First-principles data

When ordered HfSi0.5Ge0.5 [Pmn2_1] is calculated with DFT-LDA (remark: doubtful: it includes the strain energy of another functional's geometry), the mixing enthalpy with respect to Pnma HfGe and Pnma HfSi is 11.92 meV atom⁻¹.